Computed values

## Ni6Fe3S8 (R3m), gap: HSE06, wavelength: 193, period: 100, width: 30, height: 150
r2SCAN, with independent particles results
index of refraction of the film at 193 nm: 1.99
thin-film extinction coefficient (k) at λ = 193 nm: 1.42

## In4GaN5 (P42/mnm), gap: HSE06, wavelength: 193, period: 100, width: 30, height: 170
r2SCAN+rVV10 with the gap of HSE06, with independent particles results
index of refraction of the film at 193 nm: 2.21
thin-film extinction coefficient (k) at λ = 193 nm: 1.15

## monoclinic Cu2V2O7 (copper(II) pyrovanadate) (P21/c), gap: own, wavelength: 193, period: 100, width: 30, height: 150
r2SCAN+U, with independent particles results
index of refraction of the film at 193 nm: 1.84
thin-film extinction coefficient (k) at λ = 193 nm: 1.40

## monoclinic NaNbO5Si (P21/c), gap: HSE06, wavelength: 193, period: 100, width: 30, height: 180
r2SCAN with the gap of HSE06, with independent particles results
index of refraction of the film at 193 nm: 2.22
thin-film extinction coefficient (k) at λ = 193 nm: 1.18